hexagonal calcium lutetium silicide (CaLu4Si3) (P-6c2); r2SCAN; density 7.41 g/cm³; energy above competing phases 32 meV/atom; cohesive energy 4.87 eV/atom; states at Fermi level 0.18 per eV per atom
tetragonal Nb-Fe-Pd-Sn compound Nb2FePdSn2 (I-42d); PBE; density 8.49 g/cm³; cohesive energy 5.08 eV/atom
NiPdZn2 (Fm-3m); r2SCAN; density 9.57 g/cm³; energy above competing phases 55 meV/atom; cohesive energy 3.29 eV/atom; states at Fermi level 0.53 per eV per atom
triclinic gold ruthenium fluoride (AuRuF6) (P-1); r2SCAN; density 5.97 g/cm³; energy above competing phases 42 meV/atom; cohesive energy 3.48 eV/atom
orthorhombic vanadium rhodium germanide (VRh3Ge2) (Pmc21); r2SCAN; density 9.78 g/cm³; energy above competing phases 57 meV/atom; cohesive energy 5.28 eV/atom; states at Fermi level 0.42 per eV per atom
monoclinic lithium zinc vanadate (Pc); r2SCAN; density 3.44 g/cm³; energy above competing phases 39 meV/atom; cohesive energy 5.01 eV/atom [measured: LiZnVO4 (spinel, Fd-3m): density 4.34 g/cm³ (high-pressure spinel form, X-ray density)]
monoclinic Sr2Au(PO4)2 (C2/m); r2SCAN; density 4.81 g/cm³; energy above competing phases 49 meV/atom; cohesive energy 5.34 eV/atom
LiV2O5 (Pnma); r2SCAN+U; density 3.39 g/cm³; energy above competing phases 20 meV/atom
tetragonal vanadium dihydride (I4/mmm); r2SCAN; density 4.44 g/cm³; energy above competing phases -121 meV/atom; cohesive energy 3.40 eV/atom; states at Fermi level 0.41 per eV per atom [measured: VH2 (Fm-3m): density 4.51 g/cm³, cohesive energy 3.42 eV per atom]
tetragonal PbFeO2F (P4mm); PBE; density 7.03 g/cm³; energy above competing phases 52 meV/atom; cohesive energy 4.58 eV/atom
monoclinic potassium cobalt oxide (KCoO2) (P21); r2SCAN+U; density 3.52 g/cm³ [measured: KCoO2 (tetragonal, P4/nmm): density 3.65 g/cm³ (powder, directly measured, not X-ray density)]
orthorhombic rubidium titanium bromide (RbTiBr3) (Cmcm); r2SCAN+rVV10; density 4.15 g/cm³; energy above competing phases -42 meV/atom; cohesive energy 3.69 eV/atom
rhombohedral thallium lutetium tin sulfide (TlLuSn2S4) (R3m), non-spin-polarized; r2SCAN+rVV10; density 6.18 g/cm³; cohesive energy 4.31 eV/atom
orthorhombic Eu-Au compound EuAu2 (Imma); r2SCAN; density 12.84 g/cm³; energy above competing phases -66 meV/atom; cohesive energy 3.83 eV/atom; states at Fermi level 0.42 per eV per atom
rhombohedral calcium zinc molybdenum oxide (Ca2ZnMoO6) (R3); r2SCAN; density 4.45 g/cm³; energy above competing phases 94 meV/atom; cohesive energy 5.36 eV/atom
orthorhombic lanthanum nickel palladium antimonide (LaNi4PdSb3) (Cmcm), non-spin-polarized; r2SCAN; density 8.56 g/cm³; cohesive energy 4.27 eV/atom; states at Fermi level 0.474 per eV per atom
NaFeO3 (R-3); PBE; density 3.71 g/cm³; energy above competing phases -14 meV/atom; cohesive energy 4.42 eV/atom
monoclinic cobalt manganese iron fluoride (CoMnFeF6) (Cm); r2SCAN+U; density 4.18 g/cm³
monoclinic sodium copper iridium oxide (Na2Cu2IrO6) (C2/m); r2SCAN; density 6.12 g/cm³; cohesive energy 4.17 eV/atom
hexagonal tantalum vanadium boride (Ta2V3B10) (P6/mmm); PBE; density 8.20 g/cm³; cohesive energy 7.03 eV/atom; states at Fermi level 0.39 per eV per atom
triclinic TlAsS2 (P-1), non-spin-polarized; r2SCAN+rVV10; density 5.50 g/cm³; cohesive energy 3.19 eV/atom [measured: TlAsS2 (lorandite, P21/c): density 5.53 g/cm³ (calculated from cell, X-ray)]
monoclinic zinc palladium oxide (Zn2PdO3) (P2/m); PBE; density 6.28 g/cm³; energy above competing phases 67 meV/atom; cohesive energy 3.58 eV/atom
triclinic sodium manganese oxide (NaMn4O8) (P1); r2SCAN+U; density 4.46 g/cm³; energy above competing phases 12 meV/atom
trigonal antimony trioxide (P321); r2SCAN+rVV10; density 4.41 g/cm³; cohesive energy 4.13 eV/atom [measured: Sb2O3 (phase not stated): density 5.67 g/cm³ (printed as specific gravity), cohesive energy 4.14 eV per atom (heats of formation)]